Calculated properties

formula  system  functional  remark  result
O vacancy with added H near the amorphous SiO₂/amorphous InGaZnO₄ interface (model 2)  0.5 angstroms inside the InGaZnO₄ (amorphous) from interface 2  DFT-r2SCAN  one site in one model; the defect moves or rebonds away from this site; a lower structure may be missing; the passivant doesn't stay bonded at the defect; includes a wider rearrangement of the stack; not checked against measurements  binding energy with respect to atomic H (positive = exothermic binding) at EF = EV of amorphous InGaZnO₄ 3.58 eV; H binding energy with EF at midgap of a-InGaZnO₄ (free-atom reference, positive = bound) 2.83 eV
an O dangling bond (backed by one Si) with added H near the interface of SiO2 on Si(111)  4.2 Å into the amorphous SiO2 from interface 1  DFT-HSE06  one site in one model; the defect moves or rebonds away from this site; a lower structure may be missing; this method missed its lab check  E_bind (isolated H atom reference, EF = E_VBM(Si), > 0 if bound) 2.51 eV; hydrogen binding energy referenced to the free atom for a Fermi level in the middle of the silicon band gap (positive when bound) 3.07 eV; binding energy relative to an isolated H atom with the Fermi level at the Si conduction band minimum (positive = bound) 3.64 eV